An O atom (bonded to 1 Si at 1.57 Å and 1 Hf at 2.00 Å with an angle of 152°; 3.1 Å from the defect's centre; 1.5 Å into the amorphous SiO2 from the interface) at an O vacancy with added 2 H (charge -2; 1.2 Å into the monoclinic HfO2 from the interface) in a stack of monoclinic HfO2(001) film on an amorphous SiO2 substrate was studied in HSE06 ΔSCF (remark: atoms' shifts narrowly missed their lab check; one small model of the interface; includes this model's interface dipole), where its core-level O 1s binding-energy shift (relative to the mean line inside the monoclinic HfO2 without the defect) equals -0.79 eV.

Within r2SCAN, a Ga atom (bonded to 5 O; 3.25 Å from the defect) at an O vacancy (charge +2; the missing O was bonded to 3 In; nearest metals In at 2.7 Å, In at 2.7 Å, Ga at 2.8 Å, In at 2.9 Å and In at 3.2 Å) in amorphous In-Ga oxide (In:Ga = 1:1) (remark: such values missed their lab check; a learned potential made the glass) is found to have a quadrupole coupling C_Q of ⁷¹Ga of -17.5 MHz and a field-gradient asymmetry η of 0.81.

Within r2SCAN, the Ti_Ru-H_i pair in Ru (P63/mmc) (96-site supercell, pair separation 3.29 Å, 3 common host neighbors, H coordinated by 6 Ru) (remark: not checked against measurements) is found to have a binding energy (positive if they attract) of 0.054 eV.

The recoil ejection of Ta from the surface of clean (100)-oriented tantalum surface (outermost Ta atom (9 Ta–Ta bonds to the surface) given a recoil energy of 9.841 eV along the outward normal, 0.87 nm² cell, 0 K, single trajectory) was studied in r²SCAN molecular dynamics, where its kinetic energy of the Ta along the normal (at 185.53 fs) equals 1.02 eV, its kinetic energy of the Ta along the normal (at 233.53 fs) equals 0.78 eV and its kinetic energy of the Ta along the normal (at 293.53 fs) equals 0.61 eV.

Within r²SCAN on HSE06 geometries, Tc replacing Hf in baddeleyite-type HfO2 (charge -2, spin 1/2, about C1 symmetry, nucleus: Hf with 7 O at 2.00 to 2.25 Å, 3.28 Å from the atom with the most spin) (remark: hardly checked against measurements for such a metal; the isotropic part lacks core polarization) is found to have an isotropic ¹⁷⁷Hf hyperfine coupling a of 7.25 MHz and an axial ¹⁷⁷Hf hyperfine coupling b (A∥ = a + 2b) of 0.30 MHz.

Pt at an interstitial site in orthorhombic GeSe was studied in HSE06 (remark: this charge state isn't settled), where its distance from the Pt atom to its nearest neighbour, Ge (charge +2) equals 2.40 Å and its distance from the Pt atom to its nearest neighbour, Se (charge 0) equals 2.39 Å.

Within HSE06, interstitial C near the interface of Al2O3 on 4H-SiC(0001) (1.1 Å into the amorphous Al2O3 from interface 1, the Si face, (0001), of 4H-SiC against Al2O3, bonded to 1 Al + 2 O at charge +2, bonded to 3 Al + 1 O at charge -2) (remark: one site in one model; includes a wider rearrangement of the stack; this method missed its lab check) is found to have an effective correlation energy U (charge +1) of 0.23 eV.

Within ωB97X-D3(BJ), the gas-phase protolysis Ni(EtCp)2 + N2H4 → Ni(NH2NH)(EtCp) + EtCpH (EtCpH: 1-ethylcyclopentadiene) is found to have an activation entropy at 298 K and 1 bar (from separated reactants, singlet path) of -189.3 J/(mol K) and a zero-point contribution to the activation enthalpy (from separated reactants, singlet path) of -5.8 kJ/mol.

Al replacing Y next to N replacing O in bixbyite Y2O3 (charge +4, C1 symmetry, atom: the defect's N, with 2 O, 1 Al and 2 Y as neighbours) was studied in r2SCAN, where its single-atom (Einstein) wavenumber (stiffest axis, with all other atoms held) equals 975 cm-1, its single-atom (Einstein) wavenumber (middle axis, with all other atoms held) equals 752 cm-1 and its single-atom (Einstein) wavenumber (softest axis, with all other atoms held) equals 348 cm-1.

The reaction Zr(tfac)2* + F* + Htfac(g) → Zr(tfac)3* + HF(g) (tfac = trifluoroacetylacetonate) at a top Zr atom (originally bonded to 6 F) on beta-ZrF4 (100) (periodic surface cell, 1.54 nm² in area) was studied in ωB97M-V//r²SCAN+rVV10 (remark: not checked against measurements; a state may be metastable; crowded by its periodic images), where its reaction energy of the ligand's uptake equals -0.02 eV.

Within HSE06, a substitutional Zr dopant in diamond (C) (energetically preferred configuration in each charge state) is found to have a change in formation energy at a hydrostatic volume change of -1.5% (charge 0) of 701 meV, a change in formation energy at a hydrostatic volume change of +1.5% (charge 0) of -686 meV, a change in formation energy at -2% biaxial strain in the (001) plane in the most favourable orientation (charge 0) of 1631 meV, a change in formation energy at +2% biaxial strain in the (001) plane in the most favourable orientation (charge 0) of -1621 meV, a change in formation energy at -1% strain under uniaxial stress along [110] in the most favourable orientation (charge 0) of 276 meV and a change in formation energy at +1% strain under uniaxial stress along [110] in the most favourable orientation (charge 0) of -520 meV.

Within rev-vdW-DF2, CHCHO adsorbed on Rh(100) is found to have a net Bader charge on the adsorbate of -0.56 e, a work function change on adsorption (one adsorbate per 1.16 nm²) of -0.30 eV and a highest harmonic wavenumber of the adsorbate of 3006 cm-1.

[Ti(C2H5NO2)(OH)(H2O)4]²⁺(aq) (octahedral, doublet, ligand bound by 1 carboxyl O, protonated at amine N; ligand, in any protonation state: glycinate) was studied in B3LYP-D4/C-PCM with 12 explicit outer waters, where its mean bond length from Ti to the ligand's carboxyl O equals 2.033 Å, its mean bond length from Ti to hydroxide equals 1.873 Å, its mean bond length from Ti to water equals 2.159 Å, its number of hydrogen bonds donated to the outer waters equals 10 and its number of hydrogen bonds accepted from the outer waters equals 4.

Within r²SCAN with a full core hole, an O atom (neighbours Zn at 1.92 Å (which has 4 O), Zn at 1.94 Å (4 O), Zn at 2.04 Å (4 O), Zn at 2.11 Å (5 O)) in non-crystalline In-Zn oxide of metal composition In:Zn = 1:5 (quenched, defect-free, sample ID 5, 1 eV broadening applied, energy calibrant: measured ZnO peak) (remark: not checked against measurements; a learned potential made the glass) is found to have a peak cross-section of the O K-edge absorption (1st of 2 peaks) of 1.06 Mb and a peak cross-section of the O K-edge absorption (2nd of 2 peaks) of 0.45 Mb.

Interstitial F in MoSi2 (I4/mmm) (most stable site, F taken from F2 gas) was studied in r²SCAN+rVV10 on rescaled r²SCAN geometries (remark: not checked against measurements), where its solution energy (without zero-point energy) equals 2.32 eV and its solution energy (with zero-point energy from r2SCAN) equals 2.36 eV.

a single Rh adatom at a square-microfacet (A-type) step on the Os(0001) surface was studied in PBEsol (remark: the same calculation in r2SCAN+rVV10 missed its lab check on barriers), where its hopping barrier on the upper terrace equals 0.603 eV, its hopping barrier along the step's foot equals 1.178 eV, its barrier for descending the step by a hop, from its upper edge equals 0.782 eV, its Ehrlich-Schwoebel barrier by a hop (descent saddle less terrace saddle) equals -0.042 eV, its barrier for descending the step by exchange, from its upper edge equals 1.313 eV and its Ehrlich-Schwoebel barrier by exchange (descent saddle less terrace saddle) equals 0.489 eV.

CHCCCH adsorbed on Ir(100) was studied in rev-vdW-DF2, where its shortest bond from adsorbate C to surface Ir equals 2.12 Å, its C-H bond length within the adsorbate equals 1.10 Å and its longest C-C bond length within the adsorbate equals 1.43 Å.

an O vacancy with added H near the SiO2/Si(001) interface (d_int = 1.1 Å (in a-SiO2, from interface #1)) was studied in r2SCAN (remark: one site in one model; the defect moves or rebonds away from this site; not checked against measurements), where its binding energy (positive if bound) relative to interstitial H 2.3 Å into the amorphous SiO2 (Fermi level at the CBM of Si) equals 0.16 eV.

An N atom (in C4H13N2Si; bonded to 2 C and Si; one of 2 alike) of the adsorbed product of the step Si-H* + SiH(NMe2)3 → Si-SiH(NMe2)2* + HNMe2 on Si0.5Ge0.5(100)-(2×1) slab whose dimer atoms each carry one H (at a coverage of 0.82/nm²) was studied in r²SCAN ΔSCF on r²SCAN+rVV10 geometries (remark: its lab check passed, but had no case like this; one random arrangement of the alloy; the product may have lower forms), where its core-level N 1s binding energy (from the vacuum level of the adsorbate-free surface, calibrated to one measured line) equals 402.87 eV.

Within r²SCAN+rVV10, an unsupported (11-20) film of hexagonal (P-3m1) La2O3, 7 cation layers thick (hkl relative to a 3.9 Å × 3.9 Å × 6.1 Å cell, unpassivated) (remark: not checked against measurements) is found to have a surface stress along the cell's 6.08 Å edge (positive if tensile) of -0.25 N/m, a surface stress perpendicular to the cell's 6.08 Å edge (positive if tensile) of 1.53 N/m and a magnitude of the shear surface stress along the cell's 6.08 Å edge of 1.07 N/m.

Within HSE06, S replacing N next to Zr replacing Al in wurtzite AlN (P63mc) (Q = +1, S = 1/2, point group ~Cs) is found to have a net spin on all the Al atoms of 0.17 electrons, a net spin on all the N atoms of 0.18 electrons, a net spin on all the S atoms of 0.07 electrons and a net spin on all the Zr atoms of 0.58 electrons.

Nitrogen interstitial at the Si-core Lomer edge dislocation in SiC (F-43m) (Burgers vector 1/2⟨110⟩, line along ⟨110⟩, glide plane (001), core structure: 5/7 ring, one defect per 12.3 Å of line) was studied in r2SCAN (remark: the crystal between the cell's cores is strongly sheared), where its distance from N to its nearest atom (at the core, charge 0) equals 1.37 Å, its Löwdin charge of N (at the core, charge 0) equals -0.51 e, its Hirshfeld moment of N (at the core, charge 0) equals 0.49 μB, its distance of its best site from the core's centre (charge 0) equals 0.7 Å and its excess Voronoi volume of its best site in the clean core (charge 0) equals 13.8 %.

Within r²SCAN+rVV10, the reaction Ga(CH3)3(g) + H* → Ga(CH3)2* + CH4(g) (exchange with a surface group; the two bonds swap partners) at a surface Ge atom on H-covered Ge(001)-2×1 (2.56 nm² cell) (remark: not checked against measurements) is found to have an adsorption energy before reaction (negative if bound) of -0.47 eV, a reaction energy (from the separated reactants to the separated products) of -1.14 eV, a reaction energy (from the separated reactants to the adsorbed products, before desorption) of -1.33 eV and a desorption energy of the gaseous product of 0.19 eV.

Within r²SCAN with HSE06 band edges, Co at an interstitial site in ordered Mg0.5Zn0.5O (Pmc21) (alloy with ordered site occupancies, growth conditions best suited to forming the defect, μ_Co − μ_Co(elemental) = 0 eV) (remark: a lower state may be missing; the defect may not keep this charge in a larger cell; an unsure finite-size correction; not checked against measurements) is found to have a formation energy with Fermi level at valence band top (charge +4) of -1.38 eV.

Interstitial Cr in NiSi2 (Fm-3m) was studied in PBEsol on r²SCAN geometries (remark: not checked against measurements), where its solution energy (against bulk Cr) equals -0.21 eV.

wurtzite GaN with 33.3% Lu on the cation sublattice ((0001) growth plane, +2% biaxial strain, disorder represented by a single quasi-random Ga32Lu16N48 supercell) was studied in PBEsol (remark: not checked against measurements), where its longitudinal sound speed along c at open circuit equals 5.46 km/s.

The etch step (*N)3SiF + HF(g) → (*N)2SiF2 + *NH (HF breaking the Si-N back bond, with a neighbouring group of the surface as the proton's relay) on a-Si3N4 surface at coverages of 4.3 nm⁻² for NH2 and 4.3 nm⁻² for NH (at the silicon atom that originally has one 1.60 Å Si-F bond and 1.73, 1.76 and 1.78 Å Si-N bonds, losing the 1.78 Å bond, 1.16 nm² per cell) was studied in r²SCAN+rVV10 (remark: its edge-sharing tetrahedra may be unusually reactive; one patch of a glass that a learned potential made; one site of one small amorphous model; the surface is metastable, as it has a lower form), where its zero-point correction to the reaction energy (from the separated reactants to the product) equals 0.13 eV.

Pd diffusion via vacancies in TaB2 (P6/mmm) (substitutional on the Ta site, paired with V_Ta) was studied in PBEsol on r²SCAN geometries (remark: the same calculation in r2SCAN missed its lab check), where its activation energy of diffusion at a fixed vacancy concentration equals 5.21 eV.

In replacing Sn next to H at an interstitial site in rutile SnO2 (charge +1, spin 1/2, about C1 symmetry, nucleus: Sn with 6 O at 2.04 to 2.09 Å, 4.78 Å from the atom with the most spin) was studied in DD-PBE0 on HSE06 geometries, where its net spin on the atom (in its Voronoi cell) equals 0.000 electrons.

the aqueous oxidation of the Si-H bond of Si(SiH3)3-H (a cluster model of silicon) by HO2⁻ (1 further explicit water, etchant at 1 mol/L, multistep oxidation) was studied in LC-ωPBE-D3(BJ)/SMD//B3LYP-D4 (remark: this method missed its lab check; in ωB97M-V/SMD it lies below a neighboring minimum, so is no barrier from that side; with so few waters the separated reactants lie too high, so the etchant seems too reactive), where its Gibbs energy of the first transition state relative to the separated reactants (Si-O forms, 25 °C) equals 35.3 kJ/mol.

Within HSE06 on r²SCAN geometries, an O atom (bonded to 3 Ga; to 4 Ga without the defect; 2.08 Å from the defect) at an O vacancy (charge 0; the missing O was bonded to 3 Ga; nearest metals Ga at 1.7 Å, Ga at 2.2 Å, Ga at 2.2 Å, Ga at 3.4 Å and Ga at 3.5 Å) in amorphous In-Ga oxide (In:Ga = 1:5) (remark: such values missed their lab check; a learned potential made the glass; includes a lasting rearrangement of the glass) is found to have a quadrupole coupling C_Q of ¹⁷O of 5.54 MHz.

Zn on In's site next to interstitial F in bixbyite In2O3 (Ia-3) (charge -1, spin 1/2, on the In site with 6 O at a mean 2.18 Å, about C1 symmetry, nucleus: In with 1 F at 2.15 Å and 6 O at 2.15 to 2.28 Å, 2.2 Å from the atom with the most spin) was studied in DD-PBE0 on HSE06 geometries (remark: the isotropic part lacks core polarization), where its isotropic ¹¹⁵In hyperfine coupling a equals -70.4 MHz and its axial ¹¹⁵In hyperfine coupling b (A∥ = a + 2b) equals -1.11 MHz.